Calculated properties

Formula  Symmetry  System  Method  Remark  Result
β-Si3N4(0001) with 6.0 NH2 and 6.0 NH per nm²  -  Cl atom (bonded to Sn; accepting 2 H bonds from N; one of 4 alike) of intact adsorbed SnCl4, coverage 0.67 per nm²  r²SCAN+rVV10  -  bond length Cl-Sn 2.40 Å; shortest hydrogen-bond length from H to its acceptor (accepted from N) 2.49 Å; height above the adsorbate-free surface's top heavy atom 2.1 Å
gaseous ZrMe3⁻  -  anion of: trimethylzirconium  ωB97M-V//ωB97X-D3(BJ)  -  ground-state spin multiplicity 1
reaction Ru(CO)2(PH3)⁺(g) → Ru(CO)2(g) + PH3⁺(g)  -  -  ωB97M-V//ωB97X-D3(BJ)  not checked against measurements; unsure, as CCSD(T) disagrees  dissociation energy at 0 K 4.62 eV
reaction Hf(HN(CH3)2)(N(CH3)2)N* → Hf(N(CH3)2)N* + HN(CH3)2* on Hf/N-terminated HfN(100)  -  -  RPBE//rev-vdW-DF2  the program warned about an electronic state  activation barrier from the adsorbed reactant 1.09 eV
a 6-atom Pt cluster on monolayer MoS2  -  lowest form found, unreacted with the surface  DFT-PBEsol  the same calculation in r2SCAN+rVV10 missed its lab check  binding energy per atom against isolated adatoms (positive if bound) 0.89 eV; energy to detach one atom as an isolated adatom 1.43 eV; energy per atom relative to the bulk metal 1.92 eV; energy to split into adsorbed clusters of 4 and 2 atoms 2.18 eV; energy to split into adsorbed clusters of 3 and 3 atoms 3.04 eV
clean (2×2)-reconstructed GaN(0001) with gallium adatoms  -  reaction CH4(g) → CH3* + H* (dissociative adsorption; CH3 goes to the Ga rest atom and H to the Ga adatom) at an adatom and the nearest rest atom (bare Ga and bare Ga), surface supercell of 1.05 nm²  RPBE//r²SCAN+rVV10  not checked against measurements  adsorption energy before reaction (negative if bound) 0.30 eV; reaction energy (from the separated reactants to the product) -0.14 eV
beta-Ga2O3  C2/m  selenium incorporated on the oxygen sublattice, O site (CN = 3, two octahedral Ga neighbors), charge state 0, defect density 1e20 cm^-3, mean over crystal directions  PBEsol (partly with r²SCAN force constants) + T-matrix and Boltzmann transport  the same calculation in r2SCAN missed its lab check  lattice thermal conductivity at 200 K 23.1 W/(m K); lattice thermal conductivity at 400 K 11.0 W/(m K); lattice thermal conductivity at 600 K 7.36 W/(m K)
dimer-reconstructed Si(100)-(2×1) surface with each dimer atom capped by one H  -  etch step (*Si)2(*SiH)SiF + HF(g) + HF(g) → (*Si)2SiF2 + *SiH2 + HF(g) (HF breaking the Si-Si dimer bond, with a second HF as the proton's relay), cell area 1.18 nm²  ωB97M-V//r²SCAN+rVV10 with a CCSD(T) cluster correction  not checked against measurements; other bonds change too; the product probably lies well above its usual form  reaction energy (from the separated reactants to the separated products) 0.50 eV
gas-phase reaction TiCl4(NMe3) → TiCl4 + NMe3  -  -  a collision-limit estimate on r²SCAN-D4//PBE0-D3(BJ)  not checked against measurements  log10 of an upper bound on the high-pressure rate constant in s⁻¹ (200 °C) 11.9
polar o-HfO2 with 9.38% of the cations replaced by Zn and 4.69% of the O sites left vacant as compensation  -  fully relaxed, one Hf29Zn3O61 special quasirandom structure (SQS), single-domain, x_1 along the long axis and x_3 along P, with P referenced to fluorite  DFT-PBEsol  not checked against measurements  piezoelectric constant d33 -2.0 pm/V; piezoelectric constant d31 1.1 pm/V; piezoelectric constant d32 -2.2 pm/V; piezoelectric constant d15 2.8 pm/V; piezoelectric constant d24 13.3 pm/V; piezoelectric constant d33,f of a clamped film (along c) -2.44 pm/V
1T-HfSe2 monolayer, free-standing, with adjacent upper-face and lower-face Se vacancies at minimum separation and one W atom  -  -  r²SCAN+rVV10  not checked against measurements; may not be converged; the empty opening is metastable; assumes that the spin changes freely  barrier to pass through the sheet from where it lands 0.98 eV
surface reaction HCOOH_ads → COOH_ads + H_ads on Rh(111) with 6.0 × 10¹⁴ cm⁻² of preadsorbed CO  -  A = 1.01 nm²  optB88-vdW//rev-vdW-DF2  the same calculation in rev-vdW-DF2 missed its lab check on clean surfaces' barriers; any barrier to entering the layer is left out  energy of the transition state relative to the gas-phase reactant -0.44 eV